Calculated properties

Compound, System, Theory, Remark, Thermochemical threshold energy at 0 K [eV]
electron-impact dissociative attachment of AlHCl₂ gas forming AlHCl and Cl⁻, -, r²SCAN-D4//ωB97X-D3(BJ), not checked against measurements, 1.40
gas-phase electron-impact dissociative ionization e + As₂H₄ → AsH₂AsH⁺ + H + 2e, parent molecule: diarsane, PBE0-D3(BJ)//ωB97X-D3(BJ), -, 11.14
gas-phase dissociative electron attachment e⁻ + La(tBu)Cl2 → La(tBu)Cl + Cl⁻, -, PBE0-D3(BJ)//ωB97X-D3(BJ), not checked against measurements, 1.79
process InHCl₂(g) + e⁻ → InHCl(g) + Cl⁺(g) + 2e⁻, -, r²SCAN-D4//ωB97X-D3(BJ), not checked against measurements, 16.89
the gas-phase dissociative electron attachment e⁻ + Sn(SiCl3)Cl3 → Sn(SiCl3)Cl2⁻ + Cl, -, r²SCAN-D4//ωB97X-D3(BJ), not checked against measurements, -0.19
gas-phase dissociative electron attachment e⁻ + EtPO3H2 → CH2P(O)(OH)2⁻ + CH3, parent molecule: ethylphosphonic acid, PBE0-D3(BJ)//ωB97X-D3(BJ), not checked against measurements, 2.04
gas-phase dissociative electron attachment e⁻ + TaCl4(OtBu) → TaCl4 + OtBu⁻, -, B2GP-PLYP-D3(BJ)//ωB97X-D3(BJ), not checked against measurements, 2.72
the gas-phase dissociative ionization e⁻ + C2H5 → CH3CH⁺ (rearranged) + H + 2 e⁻, parent molecule: ethyl radical, B2GP-PLYP-D3(BJ)//ωB97X-D3(BJ), not checked against measurements, 11.80